First-principles data

r2SCAN molecular dynamics run on TiN(100) with each replaced N exchanged for 2 O, 8.4 per nm², starting from the bare surface, recoil ejection of TiO from the surface, whole TiO group kicked away from the surface along its normal, ligands shared with neighbours included, 3 Ti-O and 1 O-Ti surface bonds, Ti 0.61 Å below the topmost atom, 0.71 nm² slab cell at 0 K, single trajectory, 13.89 eV recoil finished: magnetic moment within the TiO's atomic spheres (at 93.9 fs) = 1.19 μB, magnetic moment within the TiO's atomic spheres (at 127.59 fs) = 1.15 μB, magnetic moment within the TiO's atomic spheres (at 172.5 fs) = 0.57 μB